Simulation summary

When the gas-phase reaction ZnH(OiPr) → Zn(OiPr) + H is calculated with PBE0-D3(BJ), the d(Zn-H) to the leaving ligand in the reactant is 1.497 Å, the overall Wiberg-Mayer bond order between the leaving ligand and the rest of the complex is 0.67, the compliance-based force constant of the bond that breaks is 242 N/m, the q_Bader(leaving ligand) in the reactant is -0.30 e and the bond snapping energy (electronic, unrelaxed fragments) is 340 kJ mol⁻¹.
When the reaction Rh(cod)* → Rh* + cod* on Rh(211) (cod: 1,5-cyclooctadiene) is calculated with RPBE//rev-vdW-DF2 (remark: this method puts whole depositions too far uphill), the ΔE of reaction with adsorbates at infinite separation is 0.27 eV.
When a 2-atom Pt cluster on bare Ge(100), with buckled dimers (p(2×2)) (lowest form found, including any reaction with the surface) is calculated with rev-vdW-DF2 (remark: the same calculation in r2SCAN+rVV10 missed its lab check; may include a change of the surface itself; it reacts with the surface, and a lower structure may well be missing; the program warned about an electronic state), the E_b/n relative to isolated gas-phase atoms (positive = bound) is 5.81 eV.
We ran rev-vdW-DF2 with HSE06 band edges on Sb replacing Y (Sb(Y)) in trigonal YOF (with the pure elements as reservoirs) (remark: not checked against measurements) and found that its formation energy with the Fermi level at midgap is 6.76 eV and its stable charge state q at midgap E_F is 0.00 e.
We ran rev-vdW-DF2 on cyclo[CH(SiCl)CHCHCHCH] adsorbed on Sc/Si-terminated ScSi(010) (axes c < a < b) (remark: the program warned about an electronic state; some starts fell apart, so it may be short-lived) and found that its Si-C bond length of the adsorbed species is 1.94 Å, its length of the longest C-C bond within the adsorbed species is 1.56 Å and its C-H bond length of the adsorbed species is 1.16 Å.
We ran transition-state theory with Eckart tunneling on ωB97M-V//ωB97X-D3(BJ) on the gas-phase insertion RhH(CO)4 + SiH2 → Rh(SiH3)(CO)4 (remark: this method missed its lab check on rates; a lower saddle may exist; overstated, as the saddle lies below the reactants; may be far slower at low pressure) and found that its log10 of the per-collision reaction probability at 100 °C in the high-pressure limit is 0.0, its log10 of the per-collision reaction probability at 200 °C in the high-pressure limit is -0.3, its log10 of the per-collision reaction probability at 300 °C in the high-pressure limit is -0.8 and its log10 of the per-collision reaction probability at 400 °C in the high-pressure limit is -1.2.
When N2 bound to the Si-terminated (210) face of HfSi (unit cell with b < c < a) is calculated with rev-vdW-DF2, the nearest-neighbour N_ads–Hf_surf distance is 2.27 Å and the N–N bond length in the adsorbate is 1.11 Å.
When one C atom on free-standing graphene with a single C vacancy is calculated with RPBE-D3(0) on r2SCAN+rVV10 geometries (remark: barely checked against measurements), the BE at the most stable site (vs. gas-phase atom, positive if bound) is 14.99 eV.
We ran r2SCAN on r2SCAN+rVV10 geometries on a surface O atom (bonded to 3 Hf; 3.9 Å below the adsorbate-free surface's top heavy atom) beside intact adsorbed Zr(NMe2)4 on amorphous HfO2 with 6.7 OH groups/nm² (coverage 0.84 per nm²) (remark: one small patch, and a learned potential made the glass; at best metastable, as a reacted form is lower; a bond of the surface opens) and found that its Bader effective charge of oxygen in the ground state is -1.27 e and its atoms-in-molecules (AIM) charge on O with the core vacancy present and its charge counted is -0.78 e.
We ran r2SCAN-D4//ωB97X-D3(BJ) on the gas-phase dissociative electron attachment e⁻ + Zn(NHMe)2 → Zn(NHMe) + NHMe⁻ (remark: not checked against measurements) and found that its 0 K thermochemical limit for the reaction is 2.76 eV.
We ran PBEsol on Mn-doped m-ZrO2 (P21/c), 3.12 cat% Mn, with 1.56% compensating O vacancies (stress-free, one quasi-random Zr31MnO63 cell) (remark: not checked against measurements) and found that its total energy relative to the ferroelectric orthorhombic phase (Pca21) is -47.8 meV per formula unit.
We ran r2SCAN + T-matrix and Boltzmann transport on Co replacing Al (Co(Al)) in w-AlN (charge -1, 3 unpaired electrons, no free-carrier scattering, 1e20 defects/cm³, averaged over directions) (remark: this method missed its lab check on dopants that give free carriers; the defect's scattering is probably a little low; leaves out scattering by the defect's spin or reorientation) and found that its thermal conductivity (lattice part, 200 K) is 261 W/(m·K), its thermal conductivity (lattice part, 400 K) is 128 W/(m·K) and its thermal conductivity (lattice part, 600 K) is 88.1 W/(m·K).